At the r2SCAN+rVV10//rev-vdW-DF2 level, the reaction TiCpCl3(g) + 2 SiH3CH3(g) → TiSi2(s) + 7/5 CpH(g) + 14/5 H2(g) + 3 HCl(g) (remark: this method missed its lab check, putting depositions too far uphill) shows an electronic reaction energy of 5.35 eV, a reaction free energy with each gas at 1 bar (200 °C) of 2.70 eV, a reaction free energy with each gas at 1 bar (300 °C) of 2.23 eV and a reaction free energy with each gas at 1 bar (400 °C) of 1.75 eV.
At the r2SCAN ΔSCF on r2SCAN+rVV10 geometries level, a Cl atom (bonded to Al, and to Mg of the surface; one of 2 alike) of intact adsorbed AlCl3 on pristine MgO(100) (coverage = 0.71/nm2) (remark: not checked against measurements) shows a core-level Cl 2p3/2 binding-energy shift (relative to Cl bonded to Al in gaseous AlCl3) of -2.57 eV, an initial-state part of the Cl 2p3/2 shift (relative to Cl bonded to Al in gaseous AlCl3) of -1.51 eV and a final-state (screening) part of the Cl 2p3/2 shift (relative to Cl bonded to Al in gaseous AlCl3) of -1.06 eV.
According to rev-vdW-DF2, alpha-WB (I4$_{1}$/amd) (remark: not checked against measurements) has a harmonic enthalpy of formation at 298 K of -0.375 eV/atom.
According to PW6B95-D3(BJ)//ωB97X-D3(BJ), the reaction of Al(CH$_{3}$)$_{2}$Cl with Si$_{2}$H$_{6}$ to form Al(SiH$_{3}$)(CH$_{3}$)$_{2}$ and SiH$_{3}$Cl in the gas phase (remark: not checked against measurements) has an activation enthalpy at 298 K (from separated reactants, singlet path) of 126.1 kJ/mol.
According to LAK on r2SCAN geometries, a Zn atom (bonded to 4 O; 2.59 Å from the defect) at an O vacancy holding one H (charge -1; as H on metal; the missing O was bonded to 2 In and 2 Zn; nearest metals Zn at 1.8 Å, In at 2.0 Å, Zn at 2.3 Å, In at 2.7 Å and In at 3.7 Å) in In-Ga-Zn oxide (amorphous, 5:1:6 metal atomic ratio) (remark: such values missed their lab check; a learned potential made the glass; it may ionize in a larger cell; metals trap two of the electrons, and in HSE06 such forms are almost never as stable as charge +1) has a quadrupole coupling C_Q of ⁶⁷Zn of 21.3 MHz.
At the harmonic transition-state theory on r2SCAN+rVV10//rev-vdW-DF2 level, AlH(CH$_{3}$)Cl* dissociation to AlHCl* + CH$_{3}$* on Al$_{3}$Ta(110)-Al (remark: the same calculation in rev-vdW-DF2 missed its lab check on barriers) shows a log10 of the forward rate constant in s⁻¹ (200 °C) of 3.8, a log10 of the forward rate constant in s⁻¹ (300 °C) of 5.3, a log10 of the forward rate constant in s⁻¹ (400 °C) of 6.4, a log10 of the backward rate constant in s⁻¹ (300 °C, per site at unit coverages) of 11.4 and a log10 of the reaction probability per collision from the gas (300 °C) of 0.0.
At the r2SCAN+rVV10//rev-vdW-DF2 level, the reaction H2* + Br* → HBr* + H* on Al-terminated Al3Ti(110) (remark: the same calculation in rev-vdW-DF2 missed its lab check; DFT didn't follow the whole path) shows an activation barrier from the separately adsorbed reactants of 1.37 eV.
According to hybrid DFT (HSE06), the B$_{i}$ defect in hafnon (HfSiO$_{4}$) (at the lowest point of the migration energy curve) (remark: a rival form or path lies close; not checked against measurements) has a lowest principal value of the elastic dipole (positive if it expands the crystal) (charge -1, Fermi level at the valence band top) of 8.3 eV, a middle principal value of the elastic dipole (positive if it expands the crystal) (charge -1, Fermi level at the valence band top) of 20.7 eV and a highest principal value of the elastic dipole (positive if it expands the crystal) (charge -1, Fermi level at the valence band top) of 31.3 eV.
At the r2SCAN molecular dynamics level, the recoil ejection of Br from the surface of bare buckled-dimer Si(100)-p(2×2) + Br (6.8 nm⁻²) (Br knocked outward at 0° to the surface normal, no atom higher, 1 Br-Si bond to the substrate, 1.18 nm² supercell at 0 K) (remark: not checked against measurements) shows an outward kinetic energy left to the Br once it has escaped (estimated after a recoil of 4.868 eV) of 0.16 eV and an outward kinetic energy left to the Br once it has escaped (estimated after a recoil of 5.238 eV) of 0.67 eV.
At the r2SCAN on r2SCAN+rVV10 geometries level, a surface O atom (bonded to O and 3 Hf; 2.2 Å below the adsorbate-free surface's top heavy atom) beside reacted F2 (split into 2 × F (on Hf)) on bare monoclinic HfO2(-111) (coverage 0.76 per nm²) (remark: other products may be lower) shows a Bader charge of O (ground state) of -0.76 e.
According to r2SCAN+rVV10//rev-vdW-DF2, the reaction Mo(cyclo[CCHCHCHCH])(Cp)* → Mo(Cp)* + cyclo[CCHCHCHCH]* on Mo(111) (remark: this method puts whole depositions too far uphill) has a reaction energy (each species adsorbed separately) of -0.53 eV.
According to LAK ΔSCF on r2SCAN geometries, an In atom (neighbours O at 2.12, 2.14, 2.15, 2.19 and 2.35 Å; H at 1.75 Å; nearest metal Ga at 2.97 Å; 1.75 Å from the defect) at interstitial H (charge -1; as H on metal; nearest metals In at 1.8 Å, In at 1.9 Å, Ga at 2.8 Å, In at 3.4 Å and Ga at 3.5 Å) in amorphous In-Ga-Zn oxide (In:Ga:Zn = 2:1:1) (remark: not checked against measurements; a learned potential made the glass; usually not the lowest form at this charge; without the cell's charged background, about 0.2 eV higher per unit of positive charge) has a core-level In 3d binding-energy shift (relative to its element's mean in the defect-free film) of -0.26 eV.
At the rev-vdW-DF2 level, the elementary step CH$_{3}$NH$_{2}$* + * → CH$_{3}$NH* + H* on Ru(0001) (remark: this method missed its lab check) shows an activation barrier from the adsorbed reactant of 1.19 eV and an energy of the transition state relative to the gas-phase reactant of -0.19 eV.
According to PBEsol with a finer k-mesh on r2SCAN+rVV10 geometries, the short-circuited RuAl(001)/wz-Al$_{0.67}$Sc$_{0.33}$N(0001)/RuAl(001) heterostructure with each electrode terminated by its Al plane (8 cation layers thick, ordered alloy with zigzag minority-cation chains, CsCl-type RuAl strained to match the film, abrupt interfaces, single domain) (remark: the same calculation in r2SCAN+rVV10 missed its lab check; the electrode is strained by up to 5.5%; includes any change in the interface's bonding) has a change in the electron barrier on polarization switching (pointing away from the electrode minus toward it) of -0.06 eV.
According to scalar-relativistic MP2, an isolated pair of neutral H and Pb atoms (lowest electronic state found, classical scattering by the repulsive part of the potential, by centre-of-mass energy) (remark: not checked against measurements) has a momentum-transfer cross section (at 100 eV) of 1.29 Å², a momentum-transfer cross section (at 300 eV) of 0.634 Å², a momentum-transfer cross section (at 1000 eV) of 0.246 Å² and a momentum-transfer cross section (at 3000 eV) of 0.0896 Å².
According to optB88-vdW//rev-vdW-DF2, the reaction CH3CCH* → CH3CC* + H* on Sc/Si-terminated ScSi(010) (axes c < a < b) (remark: the same calculation in rev-vdW-DF2 missed its lab check) has an activation barrier from the adsorbed reactant of 0.76 eV and an energy of the transition state relative to the gas-phase reactant of -1.03 eV.
At the r2SCAN+rVV10 level, the reaction HfCl4 → HfCl3* + Cl* (dissociative adsorption) on bare wurtzite ZnO(10-10) (1.34 nm² cell) shows a Bader charge of the reacting Zn atom at the transition state of 1.26 e, a Bader charge of the reacting O atom at the transition state of -1.28 e, a Bader charge of the reacting Hf atom at the transition state of 2.53 e and a Bader charge of the reacting Cl atom at the transition state of -0.65 e.
At the DFT (LDA) level, a 3-layer stack of BN in Ab Bc Ca stacking (anion positions in capital letters, lowest atomic plane first) (remark: not checked against measurements; the LDA lacks long-range dispersion) shows an interlayer binding energy (per interface) of 10.30 meV/Å².
At the RPBE on r2SCAN geometries level, substitutional Ca solute on the W site at a coherent (112) twin boundary in W (Im$\bar{3}$m) (remark: not checked against measurements; the reference site may not be converged) shows a segregation energy (on the site nearest the fault plane, negative if bound) of -0.139 eV and a segregation energy (on the lowest site near the fault, negative if bound) of -0.257 eV.
According to transition-state theory on rev-vdW-DF2//r2SCAN+rVV10, MoOF4 adsorbed on a full inhibitor layer of butanethiol (bound by BuSH → C4H9S* + ½ H2; 5.6 per nm²), less one molecule per cell, on pristine TiN(100) (in-plane cell area 1.78 nm², pressure of the gas 10 Pa) (remark: not checked against measurements; it binds more strongly between the inhibitors; the adsorbed precursor is ionized, so this holds only at about one per cell; the reference layer relaxed to a lower form; with estimated vibrations) has a log10 of the equilibrium fractional coverage by the intact molecule, ignoring reactions (400 °C) of -8.0.
According to DFT (r2SCAN), an O atom (bonded to 2 In and 2 Zn; 3.51 Å from the defect) at an O vacancy holding one H (charge +1; as H on metal; the missing O was bonded to 2 In and 2 Zn; nearest metals Zn at 2.0 Å, Zn at 2.1 Å, In at 2.1 Å, In at 2.4 Å and Zn at 3.4 Å) in amorphous indium-zinc oxide (1:2 In:Zn) (remark: such values missed their lab check; a learned potential made the glass) has a quadrupole coupling C_Q of ¹⁷O of 2.10 MHz and a field-gradient asymmetry η of 0.47.
At the DFT (r2SCAN) level, an O atom (bonded to 1 Ga and 3 Zn at 1.87 to 2.06 Å) (the lower in coupling of 2 such) in amorphous gallium-zinc oxide (1:5 Ga:Zn) (melt-quench model no. 1, without defects) (remark: such values missed their lab check; a learned potential made the glass) shows a quadrupole coupling C_Q of ¹⁷O of -2.02 MHz and a field-gradient asymmetry η of 0.75.
At the B2GP-PLYP-D3(BJ)//ωB97X-D3(BJ) level, gaseous BFI2 (name: fluorodiiodoborane) (remark: not checked against measurements) shows an adiabatic ionization energy (the cation is rearranged) of 9.49 eV, an adiabatic electron affinity of 0.84 eV and an anion vertical detachment energy of 2.01 eV.
According to r2SCAN+rVV10, the reaction Ru(tmm)(CO)3 → Ru(tmm)(CO)2* + CO (Ru(tmm)(CO)3 = tricarbonyl(trimethylenemethane)ruthenium) at a full inhibitor layer of bis(dimethylamino)dimethylsilane (bound by SiMe2(NMe2)2 + H* → SiC4H12N* + C2H7N; 1.4 per nm²), less one molecule per cell, on Cu$_{2}$O(100) slab with 5.6 bridge-bonded OH per nm² (native Cu oxide model) (1.43 nm² of surface per supercell) (remark: not checked against measurements; an unconfirmed saddle) has a transition-state energy (relative to the separated reactants) of 0.46 eV, an activation barrier (from the adsorbed state) of 1.24 eV and a shift of the transition-state energy by the inhibitor (inhibited less uninhibited surface, each at its best site) of 0.00 eV.
According to HSE06 on r2SCAN geometries, interstitial Ru in amorphous InGaZnO$_{4}$ (Fermi level in the centre of the gap) (remark: not checked against measurements; a learned potential made the glass; the cell was lower at charge +3, which isn't counted) has a most stable charge state of 4 e.
According to LC-ωPBE-D3(BJ)/SMD//B3LYP-D4, the bond-cleaving attack of HF, accompanied by AcOH, on the Si–N bond of the Si3N4 cluster model SiF$_{3}$-N(SiH$_{3}$)$_{2}$ in water (explicit solvation by 3 extra waters, 1 molar etchant in preassociated form, associative channel, distinct from the lowest channel identified) (remark: this method missed its lab check; ωB97M-V's Si-N barriers are far below those from measured etch rates) has a Gibbs energy barrier at 25 °C (largest rise from the reactants or any minimum reached first) of 45.7 kJ/mol.
According to DFT-PBEsol, Pt/Cu(100), single adatom at a close-packed step has an energy at the step's foot relative to the terrace of -0.549 eV.
At the a mean-field microkinetic model on r2SCAN+rVV10//rev-vdW-DF2 (worse than guessing on published processes) level, rhodium thermal ALD on Rh(111), metal precursor [RhCl(PF3)2]2, second reactant O2, third reactant H2 (doses: 10 Pa for 2 s then 100 Pa for 10 s then 100 Pa for 10 s, with 5 s purges) (remark: this model missed its lab check; the slab's lower magnetic state isn't used; self-limited growth) shows a net Rh growth per cycle (100 °C) of 0.70 atoms/nm², a net Rh growth per cycle (200 °C) of 3.6 atoms/nm², a net Rh growth per cycle (300 °C) of 4.8 atoms/nm² and a net Rh growth per cycle (400 °C) of 7.6 atoms/nm².
At the transition-state theory on ωB97M(2)//PBE0-D3(BJ) level, the gas-phase reaction SiH3(NEt2) → SiH4 + EtN=CHMe (remark: not checked against measurements) shows a log10 of the high-pressure rate constant in s⁻¹ (200 °C) of -20.8, a log10 of the high-pressure rate constant in s⁻¹ (300 °C) of -14.8 and a log10 of the high-pressure rate constant in s⁻¹ (400 °C) of -10.6.
According to ωB97M-V//r2SCAN+rVV10, (cyclopentadienyl)tris(dimethylamido)hafnium adsorbed on a full inhibitor layer of benzotriazole (bound by benzotriazole + NH2* → C6H4N3* + NH3; 3.4 per nm²) on NH$_{2}$/NH-terminated amorphous Si$_{3}$N$_{4}$ (4.3 NH$_{2}$/nm², 4.3 NH/nm²) (1.16 nm² of surface per supercell) (remark: not checked against measurements; one patch of a glass that a learned potential made; the slab has a lower form) has a molecular adsorption energy (negative if bound) of -0.86 eV.
At the ωB97M-V//ωB97X-D3(BJ) level, YBr$_{3}$⁻(g) → YBr$_{2}$⁻(g) + Br(g) (remark: not checked against measurements) shows a dissociation energy at 0 K of 4.53 eV.
According to ωB97M-V//ωB97X-D3(BJ), the gas-phase dissociation VCl3(NHMe) → VCl3 + NHMe (remark: not checked against measurements) has a bond dissociation energy at 0 K of 2.66 eV.